tetragonal Sc$_5$N$_4$P [#87], (001) biaxial strain, ε = +1.5%; PBE; unit-cell edge length a: 7.498 angstrom; cell length c: 4.725 angstrom; density: 3.898 g/cc; nearest-neighbor distance averaged over all atoms: 2.226 angstrom; minimum first-shell distance around P: 2.362 angstrom; maximum first-shell P–neighbour separation r$_{max}$: 2.547 angstrom